Calculated properties

Q: What does r2SCAN meta-GGA give for orthorhombic Zn₁₁Yb₃ in Immm, orthorhombic?
A: The calculated band-gap energy is 0.0 eV.

Q: What does r2SCAN meta-GGA give for YMg4Pt in Pmma?
A: The minimum Mg–Pt interatomic distance is 2.65 Å and the minimum Y–Pt interatomic distance is 2.84 Å.

Task: estimate the r2SCAN meta-GGA result for tetragonal Ga₂Ca₄N in I4₁/amd, tetragonal.
Answer: shear modulus G 35.5 GPa, E-modulus 85.9 GPa, ν 0.21, theoretical density 3.24 g/cm³, bulk modulus B 49.0 GPa and universal anisotropy 0.13

Q: What does r2SCAN+U give for monoclinic Fe₂ZnCuBa₂F₁₄ in C2/c, monoclinic?
A: The net spin moment is 0.5 Bohr magnetons per atom.

Task: estimate the r2SCAN meta-GGA result for orthorhombic GaTi₂ in Cmcm, orthorhombic.
Answer: calculated band-gap energy 0.0 eV

Q: What does r2SCAN+rVV10 give for orthorhombic RhOF in Pmmn, orthorhombic?
A: The shear modulus G is 57.2 GPa, the E-modulus is 142 GPa, the ν is 0.24, the theoretical density is 6.71 g/cm³, the bulk modulus B is 68.2 GPa and the universal anisotropy is 4.1.

Task: estimate the r2SCAN+U result for orthorhombic Mn₂ZnF₆ in Pnnm, orthorhombic.
Answer: number of electrons in occupied 3d states per Zn atom 10, centroid of the occupied Zn 3d PDOS (E_VBM = 0) -4.39 eV, number of electrons in occupied 3d states per Mn atom 5.1, centroid of the occupied Mn 3d PDOS (E_VBM = 0) -1.55 eV, number of electrons in occupied 2p states per F atom 5.8 and centroid of the occupied F 2p PDOS (E_VBM = 0) -4.26 eV

Task: estimate the r2SCAN+rVV10 result for orthorhombic H₂SO₅ in Pbca, orthorhombic.
Answer: number of electrons in occupied 1s states per H atom 0.4, centroid of the occupied H 1s PDOS (E_VBM = 0) -7.60 eV, number of electrons in occupied 3p states per S atom 1.3, centroid of the occupied S 3p PDOS (E_VBM = 0) -6.11 eV, number of electrons in occupied 2p states per O atom 4.6 and centroid of the occupied O 2p PDOS (E_VBM = 0) -3.11 eV

Q: What does r2SCAN+rVV10 give for monoclinic ZrH₂Cl₆ in C2/c, monoclinic?
A: The hole effective mass at 3 degrees from the crystallographic a direction is 1.4 m0, the hole effective mass along the b axis is 5.8 m0 and the mh at 3° to the (001) plane normal is 10 m0.

Q: What does r2SCAN+rVV10 give for orthorhombic UFr₂Se₃ in Cmcm, orthorhombic?
A: The average volume per atom is 42 Å³/atom.

Q: What does r2SCAN meta-GGA give for orthorhombic PtNi₂Hf in Cmcm, orthorhombic?
A: The PDOS(EF) of hafnium 5d orbitals per eV per atom of Hf is 0.094, the PDOS(EF) of nickel 3d orbitals per eV per atom of Ni is 0.25 and the PDOS(EF) of platinum 5d orbitals per eV per atom of Pt is 0.10.

Task: estimate the r2SCAN meta-GGA result for CuAg8 in C2/m.
Answer: unscreened Drude plasma frequency ħω_p 8.81 eV, minimum unscreened ħω_p over polarizations 8.75 eV, Q_LSP (−ε′/ε″) at 633 nm 13, solar absorptance at zero transmittance 10 %, light transmittance τv of a 10 nm layer 59 % and bandwidth of hyperbolic dispersion 0.00 eV

Task: estimate the r2SCAN+U result for AgNi3O2F6 in P-3m1.
Answer: E_f -1.6 eV/atom

Task: estimate the r2SCAN+U+rVV10 result for triclinic MnZn₂RbCl₈ in P-1, triclinic.
Answer: mean Bader charge on rubidium atoms 0.89 e, mean Bader charge on zinc atoms 1.17 e, mean Bader charge on manganese atoms 1.61 e and mean Bader charge on chlorine atoms -0.61 e

Q: What does r2SCAN meta-GGA give for tetragonal Co₂YGeP in I4mm, tetragonal?
A: The mean imaginary dielectric constant ε₂ due to interband transitions at wavelengths of 800 to 2500 nm is 21.

Task: estimate the r2SCAN meta-GGA result for rhombohedral Ba₂CaB₂O₆ in R-3m, rhombohedral.
Answer: ab-plane hole mass 1.3 m0 and hole effective mass along [001] 7.4 m0

Q: What does r2SCAN+rVV10 give for KEuAg2Te4 in P4mm?
A: The spin polarization of the current is -48 %.

Task: estimate the r2SCAN+U result for cubic MnF₂ in Pa-3, cubic.
Answer: me* 0.51 m0

Q: What does r2SCAN+rVV10 shifted to the HSE06 gap give for orthorhombic K₈P₂Po in Immm, orthorhombic?
A: The n (E ∥ a, λ = 589 nm) is 2.58, the nb(589 nm) is 2.52 and the refractive index at 589 nm for light polarized along c is 2.70.

Q: What does r2SCAN+rVV10 give for monoclinic AgBIF₄ in C2/m, monoclinic?
A: The hole effective mass along [001] is 0.38 m0, the mh* normal to the bc plane is 9.3 m0 and the hole effective mass along the b axis is 19 m0.

Q: What does r2SCAN meta-GGA give for La4B3C4 in P2/m?
A: The plasma energy is 2.37 eV, the root mean square (RMS) electron velocity on the Fermi surface is 4.59 ×10⁵ m/s, the λ × ρ0 is 42.6 ×10⁻¹⁶ Ω m², the smallest principal plasma frequency is 1.99 eV, the largest intraband plasma frequency is 2.57 eV and the resistivity–mean free path product along the best axis is 36.5 ×10⁻¹⁶ Ω m².

Q: What does r2SCAN+rVV10 give for tetragonal C₁₆H₆O₁₀V₂ in I4₁22, tetragonal?
A: The electron effective mass along [001] is 0.43 m0.

Q: What does r2SCAN meta-GGA give for orthorhombic ordered Ba₀.₅Sr₀.₅RhIn₂ in Amm2, orthorhombic?
A: The ρ × λ (worst axis) is 30.4 ×10⁻¹⁶ Ω m².

Task: estimate the r2SCAN+U+rVV10 shifted to the HSE06 gap result for VIBr in P21/m.
Answer: n(589 nm) nearly ⊥ ab 2.06, refractive index n at 4° from [100] (λ = 589 nm) 2.14 and nb(589 nm) 2.14

Task: estimate the r2SCAN+rVV10 shifted to the HSE06 gap result for orthorhombic LiFr₂H₃ in Cmcm, orthorhombic.
Answer: refractive index in the long-wavelength limit 1.80, ion-clamped dielectric constant 3.25, real refractive index (589 nm) 1.87, long-wavelength Δn 0.002, Δn at 589 nm 0.002 and νd 17

Task: estimate the r2SCAN meta-GGA result for monoclinic CuFeHf₄P₂ in Pm, monoclinic.
Answer: d(log moment)/d(log volume) 2.51 and bulk modulus B 158 GPa

Q: What does HSE06 hybrid DFT give for orthorhombic C₂H₅O₅P in P2₁2₁2₁, orthorhombic?
A: The calculated band-gap energy is 7.2 eV.

Task: estimate the HSE06 hybrid DFT result for monoclinic UNiRbTe₃ in P2₁/m, monoclinic.
Answer: calculated direct band gap 0.85 eV

Q: What does r2SCAN meta-GGA give for monoclinic CuPd₆Sb₂ in C2/m, monoclinic?
A: The DOS at the Fermi level (SOC included) is 0.38 per eV per atom.

Task: estimate the r2SCAN+U result for monoclinic MnCoLa₂O₆ in C2/m, monoclinic.
Answer: modulus of the cobalt nuclear quadrupole coupling e²Qq/h 108 MHz, highest zero-field quadrupole resonance frequency of the Co nuclei 23.1 MHz, electric field gradient (EFG) Vzz at manganese nuclei -0.29 ×10²¹ V/m², Mn-site field-gradient asymmetry parameter 0.90, modulus of the manganese nuclear quadrupole coupling e²Qq/h 2.31 MHz and highest zero-field quadrupole resonance frequency of the Mn nuclei 0.621 MHz

Q: What does r2SCAN meta-GGA give for tetragonal Rh₆RuNi in P4/mmm, tetragonal?
A: The largest sphere-integrated spin magnetisation is 0.82 μB.

Q: What does r2SCAN+rVV10 give for trigonal PbRbSbBr₆ in P312, trigonal?
A: The centroid of the occupied Sb 5s PDOS (E_VBM = 0) is -7.34 eV, the number of electrons in occupied 5p states per Sb atom is 2.1, the number of electrons in occupied 4p states per Br atom is 5.4 and the centroid of the occupied Br 4p PDOS (E_VBM = 0) is -1.74 eV.